{"formula": "rubidium tetraselenotungstate", "sg": "Pnma", "xc": "r2SCAN+rVV10", "mean net atomic charge of Rb from Bader analysis [e]": 0.83, "mean net atomic charge of W from Bader analysis [e]": 1.47, "mean net atomic charge of Se from Bader analysis [e]": -0.78}
{"formula": "Ba3Pd3Zn8", "sg": "Immm", "xc": "r²SCAN", "mean net atomic charge of Ba from Bader analysis [e]": 1.20, "mean net atomic charge of Pd from Bader analysis [e]": -0.77, "mean net atomic charge of Zn from Bader analysis [e]": -0.16}
{"formula": "NiCrV4O12", "sg": "P1", "xc": "r2SCAN+U", "mean net atomic charge of Ni from Bader analysis [e]": 1.42, "mean net atomic charge of Cr from Bader analysis [e]": 1.95, "mean net atomic charge of V from Bader analysis [e]": 2.28, "mean net atomic charge of O from Bader analysis [e]": -1.04}
{"formula": "HgMgSSe", "sg": "R3m", "xc": "r2SCAN+rVV10", "mean net atomic charge of Mg from Bader analysis [e]": 1.67, "mean net atomic charge of Hg from Bader analysis [e]": 0.45, "mean net atomic charge of Se from Bader analysis [e]": -0.74, "mean net atomic charge of S from Bader analysis [e]": -1.38}
{"formula": "TiNb5Mn6", "sg": "Immm", "xc": "r²SCAN", "mean net atomic charge of Ti from Bader analysis [e]": 1.27, "mean net atomic charge of Nb from Bader analysis [e]": 0.69, "mean net atomic charge of Mn from Bader analysis [e]": -0.79}
{"formula": "GaSiSrZn2", "sg": "I4mm", "xc": "r²SCAN", "mean net atomic charge of Sr from Bader analysis [e]": 1.36, "mean net atomic charge of Zn from Bader analysis [e]": -0.02, "mean net atomic charge of Ga from Bader analysis [e]": -0.47, "mean net atomic charge of Si from Bader analysis [e]": -0.83}
{"formula": "AsI5Ra4", "sg": "Immm", "xc": "r2SCAN+rVV10", "mean net atomic charge of Ra from Bader analysis [e]": 1.47, "mean net atomic charge of As from Bader analysis [e]": -1.94, "mean net atomic charge of I from Bader analysis [e]": -0.79}
{"formula": "Br8CdCs3Tl3", "sg": "R-3m", "xc": "r2SCAN+rVV10", "mean net atomic charge of Cs from Bader analysis [e]": 0.84, "mean net atomic charge of Tl from Bader analysis [e]": 0.68, "mean net atomic charge of Cd from Bader analysis [e]": 1.11, "mean net atomic charge of Br from Bader analysis [e]": -0.71}
{"formula": "BiIn2Se4", "sg": "Imma", "xc": "r2SCAN+rVV10", "mean net atomic charge of Bi from Bader analysis [e]": 1.17, "mean net atomic charge of In from Bader analysis [e]": 1.06, "mean net atomic charge of Se from Bader analysis [e]": -0.82}
{"formula": "AgCoSc2", "sg": "P4/mmm", "xc": "r²SCAN", "mean net atomic charge of Sc from Bader analysis [e]": 1.46, "mean net atomic charge of Co from Bader analysis [e]": -1.66, "mean net atomic charge of Ag from Bader analysis [e]": -1.27}
{"formula": "AlCa4Cu3", "sg": "Pmm2", "xc": "r²SCAN", "mean net atomic charge of Ca from Bader analysis [e]": 1.30, "mean net atomic charge of Cu from Bader analysis [e]": -1.51, "mean net atomic charge of Al from Bader analysis [e]": -0.67}
{"formula": "BaMn6O12", "sg": "C2/m", "xc": "r2SCAN+U", "mean net atomic charge of Ba from Bader analysis [e]": 1.69, "mean net atomic charge of Mn from Bader analysis [e]": 1.96, "mean net atomic charge of O from Bader analysis [e]": -1.12}
{"formula": "Dy2MgGe2", "sg": "P4/mbm", "xc": "r²SCAN", "mean net atomic charge of Dy from Bader analysis [e]": 1.39, "mean net atomic charge of Mg from Bader analysis [e]": 1.01, "mean net atomic charge of Ge from Bader analysis [e]": -1.89}
{"formula": "Nb4RhTa5", "sg": "P4/mmm", "xc": "r²SCAN", "mean net atomic charge of Ta from Bader analysis [e]": 0.17, "mean net atomic charge of Nb from Bader analysis [e]": 0.12, "mean net atomic charge of Rh from Bader analysis [e]": -1.32}
{"formula": "Eu3Nb2O9Zn", "sg": "P-3m1", "xc": "r²SCAN", "mean net atomic charge of Eu from Bader analysis [e]": 1.67, "mean net atomic charge of Zn from Bader analysis [e]": 1.41, "mean net atomic charge of Nb from Bader analysis [e]": 2.78, "mean net atomic charge of O from Bader analysis [e]": -1.33}
{"formula": "AgBa2Pt4Sb3", "sg": "P-4m2", "xc": "r²SCAN", "mean net atomic charge of Ba from Bader analysis [e]": 1.33, "mean net atomic charge of Pt from Bader analysis [e]": -0.92, "mean net atomic charge of Ag from Bader analysis [e]": 0.03, "mean net atomic charge of Sb from Bader analysis [e]": 0.32}